First-principles data

formula; symmetry; method; calculated band gap [eV]
LiReO2F4; P-421m; an optimally tuned hybrid with spin-orbit coupling; 6.53
rubidium lead bromide RbPbBr3; Pnma, no. 62; hybrid DFT (HSE06); 3.61
Ba2SiTe4; P2_1/m, no. 11; hybrid DFT (HSE06); 1.77
RbBF4; P42/nmc; DFT (r2SCAN); 8.70
platinum rhodium fluoride PtRhF5; Imma, no. 74; DFT (r2SCAN); 1.33
SSe2Ta2; R3m, no. 160; r2SCAN+rVV10; 0.00
potassium magnesium telluride K2Mg2Te3; I-4m2, no. 119; hybrid DFT (HSE06); 2.56
titanite-type AlCaO5Ta; -; DFT (r2SCAN); 4.49
Ba8Ge8H3; Pm, no. 6; r2SCAN+rVV10; 0.00
SrGa4O7; C2/c; evGW0; 5.54
Re2Os2Ir; R-3m; DFT (r2SCAN); 0.00
elpasolite Br6Cs2NaSc; Fm-3m, no. 225; r2SCAN+rVV10; 3.55